Computed values

zinc-blende silicon carbide, Na replacing C, 1E20 defects/cm3 of charge +3, Na relaxes away from the ideal site, phonon scattering by carriers not included / HSE06 (partly with r²SCAN force constants) + T-matrix and Boltzmann transport (remark: the same calculation in r2SCAN missed its lab check on dopants that give free carriers; the defect's scattering is probably a little low; from a small supercell, whose images affect the defect strongly; rough, as an atom is too loosely held to be harmonic) / phonon thermal conductivity at 300 K with defect-induced force-constant changes but no mass difference 133 W m-1 K-1
zinc-blende boron phosphide / r²SCAN + Boltzmann transport (3- and 4-phonon and isotope scattering) (remark: only informally compared with measurements) / κph at 300 K for a 20 nm phonon-boundary scattering length 34.0 W m-1 K-1 / κph at 300 K for a 100 nm phonon-boundary scattering length 105 W m-1 K-1 / κph at 300 K for a 1000 nm phonon-boundary scattering length 272 W m-1 K-1
zinc-blende GeSi, C replacing Si, ordered structure, neutral charge state / PBEsol (partly with r²SCAN force constants) + T-matrix and Boltzmann transport (remark: the same calculation in r2SCAN missed its lab check; the real, disordered material conducts heat much less well) / lattice thermal conductivity at 300 K for a defect concentration of 1 × 10¹⁷ cm⁻³ 109 W m-1 K-1 / κL at 300 K with 1 × 10¹⁸ defects/cm³ 108 W m-1 K-1 / κph (T = 300 K, n_def = 1 × 10¹⁹ cm⁻³) 103 W m-1 K-1 / lattice thermal conductivity κL (300 K, 1e20 defects/cm³) 77.8 W m-1 K-1 / κ_lat(300 K) at a defect concentration of 1×10²¹ cm⁻³ 41.0 W m-1 K-1
rock-salt magnesium oxide, interstitial Cu atom, q = +1, n_def = 1 × 10²⁰ cm⁻³, no scattering by free carriers / HSE06 (partly with r²SCAN force constants) + T-matrix and Boltzmann transport (remark: the same calculation in r2SCAN missed its lab check on dopants that give free carriers; the defect's scattering is probably a little low; may not be converged in the phonon mesh; rough, as an atom is too loosely held to be harmonic) / κph at 300 K for a 20 nm phonon-boundary scattering length 14.4 W m-1 K-1 / κph at 300 K for a 100 nm phonon-boundary scattering length 21.1 W m-1 K-1 / κph at 300 K for a 1000 nm phonon-boundary scattering length 26.9 W m-1 K-1
bixbyite indium oxide (Ia3̄), F replacing O, q = +1, n_def = 1 × 10²⁰ cm⁻³, no scattering by free carriers / r²SCAN + T-matrix and Boltzmann transport (remark: this method missed its lab check on dopants that give free carriers; the defect's scattering is probably a little low; the change in the bonds probably reaches beyond the atoms calculated) / phonon thermal conductivity at 300 K with defect-induced force-constant changes but no mass difference 13.1 W m-1 K-1
zinc-blende indium phosphide (F4̄3m), W replacing In, q = +1, 2S = 2, no scattering by free electrons or holes / PBEsol (partly with r²SCAN force constants) + T-matrix and Boltzmann transport (remark: the same calculation in r2SCAN missed its lab check on dopants that give free carriers; the defect's scattering is probably a little low; leaves out scattering by the defect's spin or reorientation) / lattice thermal conductivity at 300 K for a defect concentration of 1 × 10¹⁷ cm⁻³ 51.1 W m-1 K-1 / κL at 300 K with 1 × 10¹⁸ defects/cm³ 50.3 W m-1 K-1 / κph (T = 300 K, n_def = 1 × 10¹⁹ cm⁻³) 44.7 W m-1 K-1 / lattice thermal conductivity κL (300 K, 1e20 defects/cm³) 26.5 W m-1 K-1 / κ_lat(300 K) at a defect concentration of 1×10²¹ cm⁻³ 11.7 W m-1 K-1
rhombohedral indium gallium zinc oxide (ZnInGaO₄) (R3m), Li replacing In, ordered host, defect charge -2, carrier scattering of phonons omitted, direction-averaged / PBEsol (partly with r²SCAN force constants) + T-matrix and Boltzmann transport (remark: the same calculation in r2SCAN missed its lab check on dopants that give free carriers; the defect's scattering is probably a little low; the real, disordered material conducts heat much less well; rough, as an atom is too loosely held to be harmonic) / lattice thermal conductivity at 300 K for a defect concentration of 1 × 10¹⁷ cm⁻³ 23.2 W m-1 K-1 / κL at 300 K with 1 × 10¹⁸ defects/cm³ 23.1 W m-1 K-1 / κph (T = 300 K, n_def = 1 × 10¹⁹ cm⁻³) 22.5 W m-1 K-1 / lattice thermal conductivity κL (300 K, 1e20 defects/cm³) 18.4 W m-1 K-1 / κ_lat(300 K) at a defect concentration of 1×10²¹ cm⁻³ 9.46 W m-1 K-1
alpha-alumina (R3̄c), interstitial Ni atom, orientation-averaged, defect charge +2, spin moment 2 μB, concentration 1·10²⁰ cm⁻³, neglecting scattering by free electrons and holes / r²SCAN + T-matrix and Boltzmann transport (remark: this method missed its lab check on dopants that give free carriers; the defect's scattering is probably a little low; leaves out scattering by the defect's spin or reorientation) / κ_lat at 300 K with defect-induced IFC changes alone (defect mass set to zero) 32.5 W m-1 K-1
diamond (carbon), F at a substitutional site, q = -1, 2S = 2, no scattering by free electrons or holes / PBEsol (partly with r²SCAN force constants) + T-matrix and Boltzmann transport (remark: the same calculation in r2SCAN missed its lab check on dopants that give free carriers; leaves out scattering by the defect's spin or reorientation; from a small supercell, whose images affect the defect strongly) / lattice thermal conductivity at 300 K for a defect concentration of 1 × 10¹⁷ cm⁻³ 2300 W m-1 K-1 / κL at 300 K with 1 × 10¹⁸ defects/cm³ 2170 W m-1 K-1 / κph (T = 300 K, n_def = 1 × 10¹⁹ cm⁻³) 1550 W m-1 K-1 / lattice thermal conductivity κL (300 K, 1e20 defects/cm³) 624 W m-1 K-1 / κ_lat(300 K) at a defect concentration of 1×10²¹ cm⁻³ 218 W m-1 K-1
alpha-gallium oxide, In replacing Ga, direction-averaged, at a neutral defect density of 1e20 cm^-3 / HSE06 (partly with r²SCAN force constants) + T-matrix and Boltzmann transport (remark: the same calculation in r2SCAN missed its lab check) / lattice thermal conductivity κL at 300 K in the mass-only approximation for defect scattering 14.2 W m-1 K-1 / phonon thermal conductivity at 300 K with defect-induced force-constant changes but no mass difference 14.4 W m-1 K-1
diamond cubic silicon (Fd3̄m), F at a substitutional site, q = 0, S = 1/2, F displaced from the lattice site, akin to an interstitial–vacancy complex / HSE06 (partly with r²SCAN force constants) + T-matrix and Boltzmann transport (remark: the same calculation in r2SCAN missed its lab check; leaves out scattering by the defect's spin or reorientation; rough, as it's largely extrapolated to long waves; rough, as its spin state depends on the k-points; rough, as an atom is too loosely held to be harmonic) / κ_lat(300 K) at a defect concentration of 1×10²¹ cm⁻³ 15.8 W m-1 K-1
zinc-blende GaP (F-43m), Co on Ga's site, charge -1, 3 unpaired electrons, no free-carrier scattering, 1e20 defects/cm³ / r²SCAN + T-matrix and Boltzmann transport (remark: this method missed its lab check on dopants that give free carriers; the defect's scattering is probably a little low; leaves out scattering by the defect's spin or reorientation; the change in the bonds probably reaches beyond the atoms calculated) / phonon thermal conductivity at 300 K with defect-induced force-constant changes but no mass difference 89.6 W m-1 K-1
zinc-blende AlAs (F-43m), Se on As's site, charge +1, no free-carrier scattering, 1e20 defects/cm³ / HSE06 (partly with r²SCAN force constants) + T-matrix and Boltzmann transport (remark: the same calculation in r2SCAN missed its lab check on dopants that give free carriers; the change in the bonds probably reaches beyond the atoms calculated) / lattice thermal conductivity κL at 300 K in the mass-only approximation for defect scattering 99.2 W m-1 K-1
wurtzite AlN (P63mc), interstitial W, neutral, 1e20 defects/cm³, averaged over directions / r²SCAN + T-matrix and Boltzmann transport (remark: this method missed its lab check) / κ_lat at 300 K with defect-induced IFC changes alone (defect mass set to zero) 182 W m-1 K-1
zinc-blende indium arsenide, Hf replacing In, q = +1, n_def = 1 × 10²⁰ cm⁻³, no scattering by free carriers / r²SCAN + T-matrix and Boltzmann transport (remark: this method missed its lab check on dopants that give free carriers; the defect's scattering is probably a little low; the host's gap nearly or wholly closes in this functional) / phonon thermal conductivity at 300 K with defect-induced force-constant changes but no mass difference 16.9 W m-1 K-1
cubic boron nitride (BN) (F4̄3m), As replacing N, neutral point defects, number density 1·10²⁰ cm⁻³ / HSE06 (partly with r²SCAN force constants) + T-matrix and Boltzmann transport (remark: the same calculation in r2SCAN missed its lab check) / κph at 300 K for a 20 nm phonon-boundary scattering length 56.4 W m-1 K-1 / κph at 300 K for a 100 nm phonon-boundary scattering length 133 W m-1 K-1 / κph at 300 K for a 1000 nm phonon-boundary scattering length 226 W m-1 K-1
beta-silicon nitride, P replacing Si, defect charge -1, off-center P resembling an interstitial next to a vacancy, scattering by free carriers excluded, 1e20 defects per cm³, mean over crystal directions / PBEsol (partly with r²SCAN force constants) + T-matrix and Boltzmann transport (remark: the same calculation in r2SCAN missed its lab check on dopants that give free carriers; the defect's scattering is probably a little low; this method makes the pure crystal's conductivity far too high) / κph at 300 K for a 20 nm phonon-boundary scattering length 16.9 W m-1 K-1 / κph at 300 K for a 100 nm phonon-boundary scattering length 33.7 W m-1 K-1 / κph at 300 K for a 1000 nm phonon-boundary scattering length 62.8 W m-1 K-1
hexagonal indium nitride, P replacing N, direction-averaged, at a neutral defect density of 1e20 cm^-3 / r²SCAN + T-matrix and Boltzmann transport (remark: this method missed its lab check) / lattice thermal conductivity κL at 300 K in the mass-only approximation for defect scattering 115 W m-1 K-1 / phonon thermal conductivity at 300 K with defect-induced force-constant changes but no mass difference 72.0 W m-1 K-1
wurtzite gallium nitride (P6₃mc), interstitial Al atom, defects of charge +3, no scattering by free electrons or holes, mean over crystal directions / HSE06 (partly with r²SCAN force constants) + T-matrix and Boltzmann transport (remark: the same calculation in r2SCAN missed its lab check on dopants that give free carriers; the defect's scattering is probably a little low) / lattice thermal conductivity at 300 K for a defect concentration of 1 × 10¹⁷ cm⁻³ 237 W m-1 K-1 / κL at 300 K with 1 × 10¹⁸ defects/cm³ 228 W m-1 K-1 / κph (T = 300 K, n_def = 1 × 10¹⁹ cm⁻³) 173 W m-1 K-1 / lattice thermal conductivity κL (300 K, 1e20 defects/cm³) 78.1 W m-1 K-1
cubic BAs (F-43m), F on As's site, neutral, F relaxed off the site, 1e20 defects/cm³ / PBEsol (partly with r²SCAN force constants) + T-matrix and Boltzmann transport (remark: the same calculation in r2SCAN missed its lab check; from a small supercell, whose images affect the defect strongly) / κph at 300 K for a 20 nm phonon-boundary scattering length 15.2 W m-1 K-1 / κph at 300 K for a 100 nm phonon-boundary scattering length 31.5 W m-1 K-1 / κph at 300 K for a 1000 nm phonon-boundary scattering length 50.2 W m-1 K-1
diamond-cubic germanium, vanadium at a substitutional site, charge state -1, 2 unpaired electrons, free-carrier scattering neglected, defect concentration 1 × 10²⁰ cm⁻³ / PBEsol (partly with r²SCAN force constants) + T-matrix and Boltzmann transport (remark: the same calculation in r2SCAN missed its lab check on dopants that give free carriers; leaves out scattering by the defect's spin or reorientation; from a small supercell, whose images affect the defect strongly; the host's gap nearly or wholly closes in this functional) / κph at 300 K for a 20 nm phonon-boundary scattering length 5.67 W m-1 K-1 / κph at 300 K for a 100 nm phonon-boundary scattering length 10.3 W m-1 K-1 / κph at 300 K for a 1000 nm phonon-boundary scattering length 16.8 W m-1 K-1
monoclinic ZrO2 (P21/c), C on Zr's site, neutral, C relaxed off the site, like an interstitial beside a vacancy, 1e20 defects/cm³, axes a < b < c / PBEsol (partly with r²SCAN force constants) + T-matrix and Boltzmann transport (remark: the same calculation in r2SCAN missed its lab check; the host's anharmonic force constants fit less well than usual) / lattice thermal conductivity along the a axis at 300 K 7.94 W m-1 K-1 / phonon thermal conductivity in the b direction at 300 K 9.20 W m-1 K-1 / phonon thermal conductivity normal to the (001) plane at 300 K 7.16 W m-1 K-1
monoclinic hafnium oxide, interstitial Fe atom, orientation-averaged, defect charge +3, spin moment 3 μB, concentration 1·10²⁰ cm⁻³, neglecting scattering by free electrons and holes / PBEsol (partly with r²SCAN force constants) + T-matrix and Boltzmann transport (remark: the same calculation in r2SCAN missed its lab check on dopants that give free carriers; the defect's scattering is probably a little low; leaves out scattering by the defect's spin or reorientation; the host's anharmonic force constants fit less well than usual) / κ_lat at 300 K with defect-induced IFC changes alone (defect mass set to zero) 10.4 W m-1 K-1